Calculated properties

compound; space group; observed; theory; bulk modulus B [GPa]
Ge2SbScTe5; R3m, #160; -; rev-vdW-DF2; 31
PbSiGe2; Pmm2; -; LDA; 62
TaCu; P-6m2; -; MACE-MPA-0 (machine-learned potential); 135
hexagonal lutetium sesquioxide; -; Lu2O3 (Ia-3): bulk modulus = 139 GPa (293 K); PET-OMat-S (machine-learned potential); 158
NbTa5; Cmmm, #65; -; PET-OMAD-S (machine-learned potential); 171
silicon(IV) selenide; I-42d, #122; -; GGA-PBE; 19
HfN2Zr; P4/mmm, #123; -; r²SCAN; 276
BP; P-6m2; BP (F-43m): bulk modulus = 173 GPa; r2SCAN+rVV10; 71